Calculated properties

## (101) face of alpha-cristobalite SiO2 carrying 4.9 hydroxyls per square nanometre as single silanols, O atom (in C3H11HfO3Si; bonded to H and Hf; accepting an H bond from O; one of 2 alike) of the adsorbed product of the step Hf-O-H* + SiMe3(NMe2) → Hf-O-SiMe3* + HNMe2 (earlier: HfCl4 binds at O-H and loses Cl as HCl, then H2O replaces the grafted group's Cl with OH, releasing HCl (three times)), coverage 0.61 per nm²
r²SCAN+rVV10 results
remark: the product may have lower forms
d_O-H: 0.96 angstrom
d_O-Hf: 1.98 angstrom
acceptor···H separation in the H bond accepted from O–H: 1.83 angstrom
height along the surface normal, measured from the adsorbate-free slab's topmost heavy atom: 1.6 angstrom

## a 2-atom Mo cluster on Si(111), with one CH3 on each top Si atom, lowest form found, unreacted with the surface
DFT-PBEsol results
remark: the same calculation in r2SCAN+rVV10 missed its lab check; an atom lies within the surface; includes the cost of raising sunken adatoms to the surface; rests on an intact structure that is metastable against reacting with the surface
average adatom–adatom binding energy per atom of the cluster, isolated-adatom reference (positive = attractive): -1.02 eV
energy cost of splitting off one atom as an isolated adatom: -2.04 eV

## one additional Cl atom incorporated in an amorphous Ru50Ta50 matrix, in one cell, at the highest saddle of the easiest endless path, with nearby atoms Ru 2.24, Ta 2.32, Ta 2.36, Ta 2.37, Ru 2.68, Ta 2.92 Å away
DFT (r2SCAN) results
remark: a learned potential made the glass; no mode is imaginary here, as the unstable one also moves the host
lowest of the three local vibrational mode (LVM) frequencies of Cl in the frozen host: 214 cm⁻¹
frozen-host Cl vibrational frequency ν2 (second of three in ascending order): 367 cm⁻¹
wavenumber of the highest of three localised chlorine modes in a rigid host: 416 cm⁻¹

## anatase TiO2 with 1 Pb for Ti and 2 Ta for Ti in 8 formula units, lowest arrangement found, stress-free, space group P2
r²SCAN+rVV10 results
remark: not checked against measurements
average Ti bond length: 1.917 angstrom
minimum first-shell bond length R_min of Ti: 1.746 angstrom
Ti-site ECoN: 5.3
maximum displacement d_max of Ti from its ideal site: 0.29 angstrom
average Ta bond length: 1.972 angstrom
minimum first-shell bond length R_min of Ta: 1.896 angstrom

## rock-salt MgO, C(O), in its lowest form at each charge
hybrid DFT (HSE06) results
remark: the supercell may bias an open shell's anisotropy; not checked against measurements
CTL (0/-1) referenced to the valence band edge, cell volume changed hydrostatically by -1.5%: 3.774 eV
CTL (0/-1) referenced to the valence band edge, cell volume changed hydrostatically by +1.5%: 3.682 eV
ε(0/-1) − E_VBM at -2% (001) biaxial strain, lowest-energy orientation: 3.746 eV
ε(0/-1) − E_VBM at +2% (001) biaxial strain, lowest-energy orientation: 3.607 eV
Fermi level above EV at which the stable charge state changes between 0 and -1, for the lowest-energy defect orientation at -1% strain under uniaxial stress along [110]: 3.716 eV
Fermi level above EV at which the stable charge state changes between 0 and -1, for the lowest-energy defect orientation at +1% strain under uniaxial stress along [110]: 3.666 eV

## W (110), bare, reaction [C3H8N]* + Hf(NMe2)4 → NMe2* + [C3H8N]Hf(NMe2)3* (Hf(NMe2)4 = tetrakis(dimethylamido)hafnium) at a full inhibitor layer of trimethylamine (bound by NMe3 → C3H8N* + ½ H2; 3.4 per nm²), less one molecule per cell,, 1.48 nm² cell
rev-vdW-DF2//r²SCAN+rVV10 results
remark: not checked against measurements
reaction energy with the products still adsorbed, referenced to the separated reactants: 0.28 eV

## Mo (110), bare, reaction MoOCl4 → MoCl4* + O* at a full inhibitor layer of butanal (bound by butanal → C4H7O* + ½ H2; 5.9 per nm²), 1.54 nm² cell
rev-vdW-DF2//r²SCAN+rVV10 results
remark: not checked against measurements; an unconfirmed saddle; its electronic state is in doubt
apparent activation energy relative to the separated reactants: 0.63 eV
ΔETS, inhibited minus uninhibited surface, each at its best site: 6.29 eV

## vapor-phase HCHO addition to MoO2Br2 producing Mo(HCOO)(OH)Br2
r²SCAN-D4//ωB97X-D3(BJ) results
remark: not checked against measurements
TS enthalpy at 298 K vs. separated reactants (triplet path, step 1 of 2): 211.9 kJ mol⁻¹

## gaseous RhS2, name: rhodium disulfide
ωB97X-D3(BJ) results
remark: a ground state's spin is unsure; a species has a lower, rearranged form
Rh Hirshfeld charge: 0.31 e
Hirshfeld charge per S atom: -0.16 e
Hirshfeld atomic spin population of rhodium: 1.33
integrated spin density on each S atom (Hirshfeld partitioning): 0.83

## breaking of the Si-O bond in a cluster model of SiO2, SiF3-OSi(OH)F2, on reaction with OH⁻ in the aqueous phase, 3 further explicit waters, etchant at 1 mol/L, associative path
ωB97M-V/SMD//B3LYP-D4 results
remark: this method missed its lab check
electronic energy of the reactant complex relative to the isolated reactants: -116.5 kJ mol⁻¹
first-intermediate (adduct) electronic energy relative to the free reactants: -145.4 kJ mol⁻¹
Eel(TS2, 3 H transfers) − Eel(separated reactants): -136.6 kJ mol⁻¹
ΔE_elec of INT2 (adduct) vs. separated reactants: -188.0 kJ mol⁻¹
electronic energy of TS3 (Si–O bond formation) relative to separated reactants: -160.1 kJ mol⁻¹
IM3 adduct electronic energy (vs. free reactants): -173.2 kJ mol⁻¹

## monoclinic (P21/c) HfO2 with Eu on 6.25% of the cation sites and compensating vacancies on 1.56% of the O sites, stress-free, one quasi-random Hf30Eu2O63 cell
r²SCAN+rVV10 results
average QTAIM atomic charge of Eu: 2.20 e
average QTAIM atomic charge of Hf: 2.72 e
average QTAIM atomic charge of O: -1.36 e

## amorphous GaF3, reaction Ga* + 3 F* + 3 Al(CH3)3(g) → Ga vacancy + Ga(CH3)3(g) + 3 AlF(CH3)2(g) at a top Ga atom (originally bonded to 5 F), 1.39 nm² cell
HSE06-D3(BJ)//r²SCAN+rVV10 results
remark: r2SCAN+rVV10 missed its lab check on which materials etch; one site of one small amorphous model
net reaction energy per atom removed: -0.64 eV

## a-InGaZnO4 surface, OH coverage 6.9 nm⁻², reaction O-H* + O-Ti(OiPr)3* → (O)2Ti(OiPr)2* + iPrOH (later ligand exchange; following O-H* + Ti(OiPr)4 → O-Ti(OiPr)3* + iPrOH; the grafted Ti is bonded to one O and one OH of the surface), 1.16 nm² cell
ωB97M-V//r²SCAN+rVV10 results
remark: not checked against measurements; one patch of a glass that a learned potential made
ΔE_rxn (separated products): 1.05 eV
E_rxn, adsorbed final state, no desorption: 0.09 eV
E_des of the gaseous product: 0.96 eV

## wurtzite AlN with Zn on 8.33% of the cation sites and Zr on 8.33% of the cation sites, (0001) film at +3% biaxial strain, one quasi-random Al40Zn4Zr4N48 cell
r²SCAN+rVV10 results
mean Z*⊥(N), perpendicular to c: -2.63 e
mean c-axis Born effective charge of N: -2.88 e

## Ruddlesden-Popper Sr4Zr3O10, stress-free, space group P21/c
r²SCAN+rVV10 results
remark: not checked against measurements; the Ruddlesden-Popper cell can't hold tilts that may lower it
Zr-site ECoN: 6
maximum displacement d_max of Zr from its ideal site: 0.10 angstrom
maximum displacement d_max of O from its ideal site: 0.44 angstrom

## gaseous WHCl4, name: tetrachlorohydridotungsten
ωB97X-D3(BJ) results
W Hirshfeld charge: 0.48 e
H Hirshfeld charge: -0.04 e
algebraically smallest Hirshfeld charge of an individual chlorine atom: -0.14 e
maximum Hirshfeld partial charge among the Cl atoms: -0.04 e
Hirshfeld atomic spin population of tungsten: 0.76
Hirshfeld atomic spin population of hydrogen: -0.01